{"formula": "monoclinic Rh2La6O", "sg": "P21/c, No. 14", "xc": "DFT-r2SCAN", "volume per atom [Å³ per atom]": 27.8}
{"formula": "triclinic C20H32Cl2CuN4O12", "sg": "P-1, No. 2", "xc": "r2SCAN+rVV10", "Cl NQCC (absolute value) [MHz]": 4.49, "highest nuclear quadrupole resonance frequency of chlorine [MHz]": 2.29}